Calculated properties

1. amorphous In-Ga-Zn oxide (In:Ga:Zn = 1:3:2), O atom (bonded to 2 Ga and 2 Zn; 3.80 Å from the defect) at an O vacancy with one H 2.5 Å away (charge -1; as H on metal; the missing O was bonded to 2 In, 1 Ga and 1 Zn; the metals nearest to the vacant site are In at 1.8 Å, In at 1.9 Å, Ga at 2.3 Å, Zn at 2.5 Å and Zn at 3.7 Å): LAK on r2SCAN geometries (remark: such values missed their lab check; a learned potential made the glass; metals trap two of the electrons, and in HSE06 such forms are almost never as stable as charge +1; the sign means little, as η is near 1) ¹⁷O C_Q -2.70 MHz
2. amorphous In-Ga-Zn-O (In:Ga:Zn = 1:3:6), O atom (bonded to 1 Ga and 3 Zn at 1.91 to 2.10 Å), defect-free, melt-quenched sample 6: r2SCAN with semicore states (remark: such values missed their lab check; a learned potential made the glass; the sign means little, as η is near 1) ¹⁷O C_Q -2.44 MHz
3. amorphous oxide of In and Zn in the atomic ratio 1:2, O atom (bonded to 2 In and 2 Zn; 3.24 Å from the defect) at an O vacancy (charge +2; the missing O was bonded to 3 Zn; nearest metals Zn at 2.1 Å, Zn at 2.2 Å, Zn at 2.8 Å, Zn at 2.8 Å and Zn at 3.2 Å): LAK on r2SCAN geometries (remark: such values missed their lab check; a learned potential made the glass; the sign means little, as η is near 1) ¹⁷O C_Q -3.37 MHz
4. amorphous oxide of In and Ga in the atomic ratio 1:1, O atom (bonded to 3 In and 1 Ga; 3.21 Å from the defect) at an O vacancy holding one H (charge +1; as H on metal; the missing O was bonded to 3 Ga; nearest metals Ga at 1.7 Å, Ga at 2.0 Å, Ga at 2.3 Å, Ga at 3.3 Å and In at 3.5 Å): HSE06 on r2SCAN geometries (remark: such values missed their lab check; a learned potential made the glass) ¹⁷O C_Q -2.05 MHz
5. amorphous In-Ga-Zn oxide (In:Ga:Zn = 5:1:3), O atom (bonded to 3 In at 2.05 to 2.16 Å), defect-free, quenched sample 6: r2SCAN with semicore states (remark: such values missed their lab check; a learned potential made the glass) ¹⁷O C_Q 5.61 MHz
6. amorphous oxide of In and Zn in the atomic ratio 1:3, O atom (bonded to 2 In and 2 Zn; 3.41 Å from the defect) at an O vacancy (charge +2; the missing O was bonded to 1 In and 3 Zn; nearest metals Zn at 2.1 Å, Zn at 2.1 Å, In at 2.5 Å, Zn at 2.8 Å and In at 3.3 Å): r²SCAN (remark: such values missed their lab check; a learned potential made the glass) ¹⁷O C_Q 2.63 MHz, η_Q 0.75
7. amorphous oxide of In and Zn in the atomic ratio 5:1, O atom (bonded to 3 In and 1 Zn; 2.42 Å from the defect) at an O vacancy holding two H (charge +2; as one H on metal and a hydroxyl; the missing O was bonded to 3 In; nearest metals In at 1.9 Å, In at 2.2 Å, In at 2.7 Å, In at 3.1 Å and In at 3.3 Å): r²SCAN (remark: such values missed their lab check; a learned potential made the glass) ¹⁷O C_Q 3.52 MHz, η_Q 0.24
8. a-Ga2O3, O atom (bonded to 3 Ga; 3.91 Å from the defect) at interstitial H (charge +1; as a hydroxyl; nearest metals Ga at 2.4 Å, Ga at 2.4 Å, Ga at 2.6 Å, Ga at 2.7 Å and Ga at 3.4 Å): LAK on r2SCAN geometries (remark: such values missed their lab check; a learned potential made the glass) ¹⁷O C_Q 5.20 MHz
9. amorphous In-Ga-Zn-O (In:Ga:Zn = 2:1:1), O atom (neighbours Ga at 1.90 Å (which has 4 O), In at 2.11 Å (5 O), In at 2.21 Å (6 O), Zn at 2.25 Å (5 O); 3.72 Å from the defect) at an O vacancy (charge 0; the missing O was bonded to 2 In, 1 Ga and 1 Zn; nearest metals Ga at 2.2 Å, Zn at 2.2 Å, In at 2.3 Å, In at 2.6 Å and In at 3.0 Å): r²SCAN (remark: such values missed their lab check; a learned potential made the glass; includes a lasting rearrangement of the glass) ¹⁷O C_Q 2.98 MHz, η_Q 0.81
10. amorphous oxide of Ga and Zn in the atomic ratio 2:1, O atom (bonded to 3 Ga at 1.86 to 1.93 Å), defect-free, melt-quenched sample 6: r2SCAN with semicore states (remark: such values missed their lab check; a learned potential made the glass) ¹⁷O C_Q 5.25 MHz
11. amorphous In-Ga-Zn-O (In:Ga:Zn = 2:3:1), O atom (neighbours Ga at 1.99 Å (which has 5 O), Ga at 2.04 Å (5 O), In at 2.13 Å (4 O), In at 2.20 Å (6 O); 2.48 Å from the defect) at interstitial H (charge -1; as H on metal; nearest metals Ga at 1.7 Å, In at 1.9 Å, Ga at 2.8 Å, Ga at 3.0 Å and Ga at 3.0 Å): HSE06 on r2SCAN geometries (remark: such values missed their lab check; a learned potential made the glass; usually not the lowest form at this charge) ¹⁷O C_Q 2.20 MHz, η_Q 0.78
12. amorphous Ga-Zn oxide (Ga:Zn = 1:2), O atom (bonded to 1 Ga and 2 Zn; 3.51 Å from the defect) at an O vacancy holding one H (charge -1; as H on metal; the missing O was bonded to 1 Ga and 2 Zn; nearest metals Zn at 1.4 Å, Ga at 1.6 Å, Zn at 2.3 Å, Zn at 3.2 Å and Zn at 3.3 Å): r²SCAN (remark: such values missed their lab check; a learned potential made the glass; metals trap two of the electrons, and in HSE06 such forms are almost never as stable as charge +1) ¹⁷O C_Q 3.53 MHz, η_Q 0.88